We ran HSE06+D3(BJ) on Ga4Te3Se (Pm) (remark: doubtful: it includes the strain energy of another functional's geometry) and found that its formation energy referenced to the R3m phases of GaSe and GaTe is 16.78 meV atom⁻¹.

We ran HISS+SOC on monoclinic ordered GaTe0.5Se0.5 (Pm, monoclinic) (remark: doubtful: it includes the strain energy of another functional's geometry) and found that its formation energy referenced to the R3m phases of GaSe and GaTe is 16.09 meV atom⁻¹.